With r2SCAN, we obtain for AuHfRh₂ (P4/mmm, no. 123) an atomic volume of 16 Å³/atom.
Calculations on N₄NpY₂ (Pbam, no. 55) with r2SCAN yield a Np-site μ_spin magnitude (incl. SOC) of 0.93 Bohr magnetons.
Calculations on Cr2FeNi (Pmmm) with r2SCAN yield a calculated energy band gap of 0.0 eV.
With r2SCAN+U, we obtain for NiO₆V₂ (P4₂/mnm, no. 136) a nearest-neighbour bond length d(V–O) of 1.82 Å and a nearest-neighbour bond length d(Ni–O) of 2.02 Å.
Calculations on C₁₂H₁₆FeN₆O₂S₂ (P1̄, no. 2) with r2SCAN + spin-orbit coupling yield a hole-band spin splitting of 0.00 meV, a valence-band spin-splitting coefficient α of 0.00 eV Å, a spin-splitting energy ΔE (CB) of 0.00 meV and a conduction band spin splitting parameter α_c of 0.00 eV Å.
Calculations on CoMnNb (Imma, no. 74) with r2SCAN yield an electronic DOS at the Fermi energy of 0.99 per eV per atom.
Calculations on AlIn₅Ti₄ (P4/m, no. 83) with r2SCAN yield an Al quadrupolar coupling magnitude of 8.63 MHz and an Al NQR frequency ν_NQR (highest line) of 2.59 MHz.
Calculations on C₂₀H₂₂CuO₄ (P1̄, no. 2) with r2SCAN+rVV10 yield a mean Bader charge on copper atoms of 1.19 e, a mean Bader charge on hydrogen atoms of 0.03 e, a mean Bader charge on carbon atoms of 0.14 e and a mean Bader charge on oxygen atoms of -1.17 e.